Computed values

| Formula | System | Method | Remark | Result |
|---|---|---|---|---|
| bare (10$\bar{1}$0) surface of β-Si$_3$N$_4$ | etch step PF3(g) → F (on 1 Si) + PF2 (on 1 N), with the surface's N-Si and N-Si parted (PF3 breaking its P-F bond), 1.32 nm² surface cell | HSE06-D3(BJ)//r2SCAN+rVV10 | - | calculated energy gap E$_g$ of the thin slab with its surface states prior to the reaction 2.74 eV; slab HOMO energy vs. vacuum before the reaction step -5.70 eV; lowest unoccupied orbital energy of the initial slab on the absolute vacuum scale -2.96 eV; calculated band gap of the thin slab with adsorbed products, including surface states 2.94 eV |
| OH-terminated amorphous SiO$_2$ (4.1 OH nm⁻²) | etch step (*O)2SiF2 + CHF3(g) → (*O)SiF3 + *OCHF2 (CHF3 breaking the Si-O back bond; once the site has reacted with 1 HF), at the Si atom initially bonded to two F (1.57, 1.58 Å) and two O (1.60, 1.61 Å), 1.61 Å bond cleaved, 1.45 nm² surface cell | HSE06-D3(BJ)//r2SCAN+rVV10 | one patch of a glass that a learned potential made; one site of one small amorphous model; the surface is metastable, as it has a lower form | calculated energy gap E$_g$ of the thin slab with its surface states prior to the reaction 7.42 eV; slab HOMO energy vs. vacuum before the reaction step -8.96 eV; lowest unoccupied orbital energy of the initial slab on the absolute vacuum scale -1.54 eV; calculated band gap of the thin slab with adsorbed products, including surface states 7.48 eV |
| Si(100)-(2×1), with one I on each dimer atom | etch step (*Si)2(*SiI)SiI + I2(g) → (*Si)(*SiI)SiI2 + *SiI (I2 breaking the Si-Si back bond), 1.18 nm² cell | r2SCAN+rVV10 | a ligand bridges two atoms, which the equation doesn't show; includes the strain of a crowded layer; its k-points omit Γ, so the gap may be too wide | calculated band gap of the thin slab with adsorbed products, including surface states 1.04 eV |
| otherwise clean Si(001)-2×1, with its top layer of Ge | reaction CH(CH3)2* → H* + C3H6(g) (β-hydride elimination; the group's β H atom goes to a surface Ge atom that is two bonds from its site) at the two atoms of one dimer (Ge-CH(CH3)2 and Ge-H), 2.36 nm² supercell | r2SCAN+rVV10 | a state with two lone dangling bonds may have a lower, spin-polarized form; its k-points omit Γ, so the gap may be too wide | calculated band gap of the thin slab after the reaction step (surface states included, any gas-phase product removed) 0.79 eV |